reaction Ru(Me-amd)2(CO)2* → Ru(Me-amd)2(CO)* + CO* on Ru(10-15) precovered with 1.8 Me-amd per nm², 1.69 nm² cell, Me-amd: N,N'-dimethylacetamidinate; rev-vdW-DF2; Ru-C distance in the transition state (breaking bond): 3.17 Å; magnitude of the transition state's imaginary frequency (rigid slab): 136 cm-1; net Bader charge on the adsorbate in the transition state: -1.37 e; zero-point correction to the forward barrier: -0.06 eV